amorphous HfO2 with 6.7×10¹⁴ OH/cm², GeH4 adsorbed, 1.19 nm² supercell, gas pressure 10 Pa | transition-state theory on HSE06-D3(BJ)//r2SCAN+rVV10 (remark: not checked against measurements; one patch of a glass that a learned potential made) | log10 of the equilibrium fractional coverage by the intact molecule at 250 °C, ignoring reactions -5.5
Zn atom at the [1-100]-axis symmetric tilt grain boundary on the (11-23) plane of hcp Ru, Ru substitutional site, 1.2 Å off the boundary plane, 1 solute/0.83 nm² | r2SCAN (remark: this method missed its lab check) | E_seg relative to a substitutional site in bulk Ru (negative if bound) -0.64 eV
zinc-blende SiGe in F-43m, interstitial F, an ordered alloy, charge 0, spin 1/2, about Cs symmetry | r2SCAN on HSE06 geometries (remark: this charge is never the stable one) | N↑ − N↓ summed over all F atoms 0.04 electrons | N↑ − N↓ summed over all Ge atoms 0.55 electrons | N↑ − N↓ summed over all Si atoms 0.42 electrons
non-defect O atom near the interface of a-InGaZnO4 with an a-SiO2 overlayer (interface model 2), 5.7 Å into the amorphous SiO2 from interface 2, total charge +1, reaction: O-H → H on another O, sought towards the channel's middle | r2SCAN (remark: one path at one site in one model; not checked against measurements) | forward reaction barrier 0.14 eV | Ea,rev 0.28 eV | ΔE_rxn -0.15 eV
amorphous In-Ga-Zn oxide (In:Ga:Zn = 1:1:4), O atom (bonded to 1 In and 3 Zn; 2.93 Å from the defect) at an O vacancy holding one H (charge +1; as H on metal; the missing O was bonded to 4 Zn; nearest metals Zn at 2.1 Å, Zn at 2.3 Å, Zn at 2.4 Å, Zn at 2.6 Å and Zn at 3.3 Å) | r2SCAN (remark: not checked against measurements; a learned potential made the glass; includes a lasting rearrangement of the glass; without the cell's charged background, about 0.2 eV higher per unit of positive charge; with the core hole its sign may differ) | initial-state O 1s core-level binding energy shift relative to the O average in the defect-free film 0.51 eV | ΔEB(O 1s, initial state) with respect to the same site in the defect-free cell 0.07 eV
amorphous Al2O3 with 7.2×10¹⁴ OH/cm², bis(ethylbenzene)molybdenum adsorbed on a full inhibitor layer of bis(dimethylamino)dimethylsilane (bound by SiMe2(NMe2)2 + H* → SiC4H12N* + C2H7N; 1.8 per nm²), in-plane cell area 1.11 nm² | transition-state theory on HSE06-D3(BJ)//r2SCAN+rVV10 (remark: not checked against measurements; crowded by its periodic images; one patch of a glass that a learned potential made; the slab has a lower form; with estimated vibrations) | kB T² d ln k_des/dT for molecular desorption at 250 °C 0.76 eV | decadic logarithm of the molecular desorption rate constant in s⁻¹ at 150 °C 9.3 | decadic logarithm of the molecular desorption rate constant in s⁻¹ at 250 °C 11.1 | decadic logarithm of the molecular desorption rate constant in s⁻¹ at 350 °C 12.2
gallium arsenide (GaAs), Au-for-Ga substitution | DD-RSH-CAM (remark: may be too deep) | FWHM at room temperature of the luminescence from hole capture by a centre of charge -2 0.20 eV
AlN(10-10), with one NH2 on each top Al and one H on each top N, etch step *NH + HBr(g) → Br (held as an anion, near the surface but with no covalent bond to it) + *NH-H (HBr splitting its H-Br bond), 0.93 nm² slab cell | r2SCAN+rVV10 (remark: other bonds change too) | ΔZPE of reaction (separated reactants → product) 0.16 eV